MgMnPt₂ (space group No. 47) | HSE12 | atomic volume 15 Å^3/atom
MoPAs (space group No. 36), biaxially strained by -2.25% in the (001) plane | r2SCAN meta-GGA | atomic volume 15 Å^3/atom
TiNb₂Si₂C₅ (space group No. 156) | HSE06 hybrid DFT | atomic volume 12 Å^3/atom
Pt₃CuAl₂ (space group No. 156), biaxially strained by +3.6% in the (0001) plane | WC | atomic volume 15 Å^3/atom